[vdW-DF-cx] HfTiO4 [I-4m2], at 20 GPa: lowest q = 0 optical phonon frequency ν_opt (minus sign if imaginary) = 88.67 1/cm
[PET-OMat-S (machine-learned potential)] Na6NAs [P-6m2]: lowest q = 0 optical phonon frequency ν_opt (minus sign if imaginary) = -96.00 1/cm
[PET-OMat-S (machine-learned potential)] tetragonal Cr2 Hf2 N5 Zr1 [I4/mmm]: lowest q = 0 optical phonon frequency ν_opt (minus sign if imaginary) = -70.22 1/cm
[MACE-MPA-0 (machine-learned potential)] cubic Fe3 Mn1 [Pm-3m], +1.5% biaxial (001) strain at constant perpendicular cell length: lowest q = 0 optical phonon frequency ν_opt (minus sign if imaginary) = 132.3 1/cm
[SevenNet-l3i5 (machine-learned potential)] Mn2SiO4 [Fd-3m] (remark: not the ground state): lowest q = 0 optical phonon frequency ν_opt (minus sign if imaginary) = 62.81 1/cm
[SevenNet-0 (machine-learned potential)] cubic La1 S6 Ti2 Y1 [Fm-3m]: lowest q = 0 optical phonon frequency ν_opt (minus sign if imaginary) = -163.2 1/cm
[PBE+D3(BJ)] tetragonal Ge1 Mg1 O3 [P4mm]: lowest q = 0 optical phonon frequency ν_opt (minus sign if imaginary) = -64.43 1/cm, relative permittivity εr (electronic contribution, averaged over directions) = 3.724, zero-frequency electronic refractive index (directional average) = 1.930, optical anisotropy Δn (ne − no) = -0.060 [expt.: Ge1 Mg1 O3 (phase not stated): refractive index 1.741 (at 589 nm, least principal value)]
[PBE] monoclinic La1 O3 Sb1 [P21/m], with the lattice vectors of LaAsO3: lowest q = 0 optical phonon frequency ν_opt (minus sign if imaginary) = -58.26 1/cm